DFT results

rhombohedral HfSeI2 [R3m, no. 160] by vdW-DF2 -> E_f -0.7 eV atom⁻¹
orthorhombic CdFe2O4 (cadmium ferrite) [Imma, no. 74] by DFT (PBEsol) -> K0 164 GPa
trigonal Sr2CdZnO2Te2 [P3m1, no. 156] by r2SCAN meta-GGA -> directional harmonic mean hole mass ⟨1/mh*⟩⁻¹ 0.376 m0, Hill shear modulus 24.37 GPa, VRH Young's modulus 62.81 GPa, elastic stiffness coefficient c11 91.05 GPa, elastic stiffness coefficient c12 41.04 GPa
trigonal VWCN [P3m1, no. 156] by DFT (PBEsol) -> volume per atom 10 Å^3/atom
SbNO [I212121], -1.5% uniaxial strain along [001] by HLE17 -> average electron effective mass 0.70 m0
monoclinic ordered HgS0.25Se0.75 [C2/m, no. 12], lattice fixed to that of Pb4SSe3 by r2SCAN meta-GGA -> density of electronic states g(E) within roughly 0.2 eV on either side of the Fermi level 0.307 states/eV per atom
monoclinic WMoSSe3 [Pm, no. 6], uniaxial [010] strain of +0.8% by GFN1-xTB (tight binding) (remark: doubtful: it relaxed to a cell whose proportions differ from the given one's by over 8%) -> directional harmonic mean hole mass ⟨1/mh*⟩⁻¹ 1.056 m0, E_strained − E_unstrained 0.571 meV atom⁻¹, tension-positive uniaxial stress 1.204 GPa
monoclinic Co2Pd2Ni3 [Cm, no. 8], +1.5% [010]/[100] shear strain by DFT (PBEsol) -> net magnetization 0.9 μB/atom
monoclinic Cu4MgSn [C2/m, no. 12] by r2SCAN meta-GGA -> density of electronic states g(E) within roughly 0.2 eV on either side of the Fermi level 0.241 states/eV per atom
CsMg3CdSb3 [Pmm2] by EV93 (remark: doubtful) -> mean high-frequency relative permittivity 8.983, static refractive index n(0) averaged over directions 2.997
Sc3CuPd [P2/m] by SCAN (remark: doubtful: it includes the strain energy of another functional's geometry) -> E_f -0.5 eV atom⁻¹
trigonal BiFe2F9 [P321, no. 150] by r2SCAN meta-GGA (remark: not the ground state) -> E_f -2.5 eV atom⁻¹